Computed values

Q: What does DFT-r2SCAN give for TaHfCN (space group P3m1, No. 156)?
A: The density of states within about 0.2 eV of the Fermi energy is 0.618 states/eV per atom and the Fermi velocity averaged over the Fermi surface is 3.279 10⁵ m/s.

Task: estimate the DFT-PBEsol result for a 2D slab of WSSe (in-plane εxx = εyy = -0.5%).
Answer: EA 3.63 eV

Q: What does DFT-PBE give for corundum V₂O₃ (under an applied pressure of 2 GPa)?
A: The highest spin moment of any atom is 1.048 μ_B.
When V2O3 (R-3c) at ambient pressure is measured, the ordered moment is 1.2 μB (for V).

Q: What does DFT-r2SCAN give for Hg₂CdMgTe₄ (space group Pmm2, No. 25)?
A: The cell volume per atom is 35.0 Å3/atom.

Q: What does vdW-DF2 give for NaSbO₃ (space group Cmcm, No. 63) (remark: doubtful: it includes the strain energy of another functional's geometry)?
A: The E_f is -1.37 eV per atom.

Q: What does SevenNet-l3i5 (machine-learned potential) give for Li2AgAl3O6 (space group C2/m)?
A: The modulus of rigidity (Hill average) is 34.52 GPa, the Hill-averaged Young's modulus is 95.37 GPa, the ν_VRH is 0.381, the polycrystalline longitudinal sound velocity is 6.433 km s⁻¹, the isotropic aggregate VS is 2.817 km s⁻¹ and the Debye temperature from elastic constants is 447.1 K.

Q: What does DFT-r2SCAN give for LaYGa2O6 (space group P4/mmm)?
A: The cell volume per atom is 11.3 Å3/atom.

Task: estimate the SCAN result for NaCl-type BiY.
Answer: density of states within about 0.2 eV of the Fermi energy 0.137 states/eV per atom

Task: estimate the PET-OMat-S (machine-learned potential) result for CaPI (space group Fmmm, No. 69).
Answer: E_f -0.80 eV per atom

Task: estimate the PET-OMAD-S (machine-learned potential) result for AlIn₄As₂Sb₃ (space group R3m, No. 160).
Answer: cell volume per atom 30.9 Å3/atom

Q: What does DFT-PBEsol give for ScNi2Se3F (space group P-6m2) (on the lattice of ScZn2Se3F)?
A: The density of states within about 0.2 eV of the Fermi energy is 0.735 states/eV per atom.

Task: estimate the GLLB-SC result for GaAlPAs (space group P3m1) (+1% biaxial strain in the (0001) plane, other dimensions held).
Answer: computed Eg (direct) 1.931 eV